Q: What does TM give for a neutral Al-on-Au antisite in Y3Au2Al (space group P4/mmm) (24-atom cell)?
A: The DOS near EF (about ±0.4 eV) is 0.643 states/eV per atom.

Q: What does TM give for Ga₁₂Al₄AsN₁₃P₂ (space group P3m1, #156) (middle pair)?
A: The DOS near EF (about ±0.4 eV) is 0.039 states/eV per atom.

Q: What does r2SCAN meta-GGA give for the neutral Bi vacancy (12-fold site) in Mg-Bi compound MgBi₂ (space group C2/m, #12) (36-atom cell) (remark: doubtful: the cells may differ in a second way, such as a distortion that only some of them made, so their differences needn't come from the stated change)?
A: The DOS near EF (about ±0.4 eV) is 0.368 states/eV per atom.

Q: What does GGA-PBEsol give for the Zr-Cu-Sn compound ZrCuSn (space group Pnma, #62)?
A: The DOS near EF (about ±0.4 eV) is 0.450 states/eV per atom.